Calculations on monoclinic In<sub>2</sub>ScAlN<sub>4</sub> [#8] (+2% uniaxial strain along [100]) with DFT-r2SCAN yield an energy relative to the unstrained structure of 2.926 meV per atom and a uniaxial tensile stress (negative in compression) of 3.493 GPa.

Calculations on Sr2CuTeO6 [I4/m] (+2.4% biaxial strain in the (001) plane, other dimensions held) with MACE-MPA-0 (machine-learned potential) yield an energy relative to the unstrained structure of 10.98 meV per atom and an average in-plane stress (tensile positive) of 5.263 GPa.

With PBE+D3(BJ), we obtain for HfZrTi2Se8 [Pmm2] (+1.8% shear strain between [100] and [010]) an energy relative to the unstrained structure of 0.707 meV per atom and a shear stress of 0.525 GPa.

Calculations on tetragonal ordered Hf<sub>0.2</sub>Zr<sub>0.8</sub>O<sub>2</sub> [#87] (+1% biaxial strain in the (100) plane) with DFT-r2SCAN yield an energy relative to the unstrained structure of 3.455 meV per atom and an average in-plane stress (tensile positive) of 4.979 GPa.

Calculations on NbVO5 [Cm] (+4.5% shear strain between [010] and [100]) with PET-OMat-S+D3(BJ) (machine-learned potential) yield an energy relative to the unstrained structure of 1.873 meV per atom and a shear stress of 0.982 GPa.

With PET-OMat-S (machine-learned potential), we obtain for trigonal RuNi<sub>2</sub>Si<sub>6</sub> [#164] (+2.4% biaxial strain in the (0001) plane, other dimensions held) an energy relative to the unstrained structure of 15.20 meV per atom and an average in-plane stress (tensile positive) of 6.969 GPa.

With DFT-r2SCAN, we obtain for rhombohedral LaLuCO [#160] (+3% uniaxial strain along [0001], other dimensions held) an energy relative to the unstrained structure of 8.718 meV per atom and a uniaxial tensile stress (negative in compression) of 5.902 GPa.

With SevenNet-l3i5 (machine-learned potential), we obtain for Co6HfZr2Si6 [C2/m] (+2% biaxial strain in the (100) plane) an energy relative to the unstrained structure of 7.969 meV per atom and an average in-plane stress (tensile positive) of 4.660 GPa.

With rigid-ion Morse (force field), we obtain for cubic MgZnAl<sub>4</sub>O<sub>8</sub> [#216] (+2.4% biaxial strain in the (001) plane) an energy relative to the unstrained structure of 6.719 meV per atom and an average in-plane stress (tensile positive) of 4.661 GPa.

Calculations on monoclinic Hf<sub>3</sub>Zr<sub>3</sub>N<sub>4</sub>O<sub>6</sub> [#8] (+3% uniaxial strain along [010]) with DFT-PBE yield an energy relative to the unstrained structure of 8.429 meV per atom and a uniaxial tensile stress (negative in compression) of 6.452 GPa.

Calculations on monoclinic Ge<sub>4</sub>N<sub>4</sub>OS [#8] (-2% biaxial strain in the (001) plane) with MACE-MPA-0 (machine-learned potential) yield an energy relative to the unstrained structure of 7.193 meV per atom and an average in-plane stress (tensile positive) of -4.061 GPa.

Calculations on tetragonal WTiO<sub>4</sub> [#113] (+4.5% biaxial strain in the (001) plane, other dimensions held) with CHGNet 0.3.0 (machine-learned potential) (remark: doubtful: it relaxed to a cell whose proportions differ from the given one's by over 8%) yield an energy relative to the unstrained structure of 35.92 meV per atom and an average in-plane stress (tensile positive) of 10.78 GPa.

Calculations on cubic anhydrous calcium sulfate [#216] (+2% uniaxial strain along [111]) with PBEsol+D3(BJ) yield an energy relative to the unstrained structure of 0.568 meV per atom and a uniaxial tensile stress (negative in compression) of 0.374 GPa.

Calculations on orthorhombic FeCo<sub>5</sub>Pt<sub>6</sub> [#65] (+3% biaxial strain in the (001) plane, other dimensions held) with DFT-PBE (remark: doubtful) yield an energy relative to the unstrained structure of 34.83 meV per atom.

With GFN1-xTB (tight binding), we obtain for tetragonal ordered Sn<sub>0.125</sub>Si<sub>0.375</sub>Ge<sub>0.5</sub> [#121] (+3.6% shear strain between [001] and [110]) an energy relative to the unstrained structure of 4.095 meV per atom and a shear stress of 1.510 GPa.

With DFT-PBEsol, we obtain for tetragonal ordered Hf<sub>0.5</sub>Zr<sub>0.5</sub>O<sub>2</sub> [#88] (+4.5% biaxial strain in the (001) plane, other dimensions held) an energy relative to the unstrained structure of 76.09 meV per atom and an average in-plane stress (tensile positive) of 22.84 GPa.

With MACE-MPA-0 (machine-learned potential), we obtain for monoclinic InBAlN<sub>3</sub> [#4] (-1.2% uniaxial strain along [010]) an energy relative to the unstrained structure of 0.966 meV per atom and a uniaxial tensile stress (negative in compression) of -2.562 GPa.

Calculations on trigonal Ga<sub>3</sub>Al<sub>2</sub>InN<sub>3</sub>P<sub>3</sub> [#157] (-1.5% biaxial strain in the (11-20) plane) with DFT-PBE yield an energy relative to the unstrained structure of 5.542 meV per atom and an average in-plane stress (tensile positive) of -3.431 GPa.

With PET-OMAD-S (machine-learned potential), we obtain for orthorhombic dibarium silicate [#62] (-1.5% biaxial strain in the (010) plane) an energy relative to the unstrained structure of 3.347 meV per atom and an average in-plane stress (tensile positive) of -2.353 GPa.

Calculations on orthorhombic W<sub>2</sub>MoO<sub>9</sub> [#65] (+0.8% uniaxial strain along [001]) with DFT-PBE yield an energy relative to the unstrained structure of 1.453 meV per atom and a uniaxial tensile stress (negative in compression) of 4.086 GPa.

Calculations on rock salt indium mononitride [#225] (-0.75% biaxial strain in the (001) plane) with GFN1-xTB (tight binding) yield an energy relative to the unstrained structure of 1.342 meV per atom and an average in-plane stress (tensile positive) of -2.452 GPa.

With DFT-PBEsol, we obtain for epsilon-triiron nitride (+2% biaxial strain in the (11-20) plane) (remark: doubtful) an energy relative to the unstrained structure of 8.482 meV per atom.

Calculations on tetragonal KLaRu<sub>2</sub>O<sub>6</sub> [#123] (-1.2% uniaxial strain along [001]) with SevenNet-0 (machine-learned potential) yield an energy relative to the unstrained structure of 0.990 meV per atom and a uniaxial tensile stress (negative in compression) of -2.111 GPa.

With bond-order (force field), we obtain for tetragonal ordered Cd<sub>0.2</sub>Zn<sub>0.8</sub>Te [#119] (+0.5% biaxial strain in the (001) plane) an energy relative to the unstrained structure of 0.228 meV per atom and an average in-plane stress (tensile positive) of 0.254 GPa.

Calculations on a two-dimensional (2D) nanosheet of molybdic anhydride (+1% biaxial strain in its plane) with DFT-PBEsol yield an energy relative to the unstrained structure of 1.456 meV per atom and a mean normal membrane stress (tension positive) of 1.632 N/m.

With SevenNet-0 (machine-learned potential), we obtain for Co5PdNi4 [P3m1] (-2.25% biaxial strain in the (0001) plane, other dimensions held) an energy relative to the unstrained structure of 16.91 meV per atom and an average in-plane stress (tensile positive) of -10.72 GPa.

With SevenNet-0 (machine-learned potential), we obtain for trigonal La<sub>3</sub>Ti<sub>2</sub>AlO<sub>9</sub> [#164] (+4.5% shear strain between [0001] and [11-20]) an energy relative to the unstrained structure of -0.384 meV per atom and a shear stress of 2.428 GPa.

With PET-OMAD-S (machine-learned potential), we obtain for monoclinic Y<sub>2</sub>ScGaAlN<sub>5</sub> [#8] (+1.5% uniaxial strain along [100]) an energy relative to the unstrained structure of 2.122 meV per atom and a uniaxial tensile stress (negative in compression) of 4.038 GPa.

With PET-OMAD-S (machine-learned potential), we obtain for tetragonal TaNbV<sub>2</sub>O<sub>10</sub> [#75] (+3.38% shear strain between [100] and [001]) an energy relative to the unstrained structure of 1.649 meV per atom and a shear stress of 1.191 GPa.

Calculations on orthorhombic CaZrRh<sub>2</sub>In<sub>10</sub> [#47] (-3.6% uniaxial strain along [001], other dimensions held) with PET-MAD-S 1.6 (machine-learned potential) yield an energy relative to the unstrained structure of 11.25 meV per atom and a uniaxial tensile stress (negative in compression) of -4.616 GPa.

With PBE+D3(BJ), we obtain for trigonal TiSn<sub>3</sub>S<sub>3</sub>Se<sub>5</sub> [#156] (+1% biaxial strain in the (0001) plane, other dimensions held) an energy relative to the unstrained structure of 2.016 meV per atom and an average in-plane stress (tensile positive) of 1.411 GPa.

With MACE-MPA-0+D3(BJ) (machine-learned potential), we obtain for a two-dimensional (2D) nanosheet of gallium monoselenide (+1.2% biaxial strain in its plane) an energy relative to the unstrained structure of 2.575 meV per atom and a mean normal membrane stress (tension positive) of 1.076 N/m.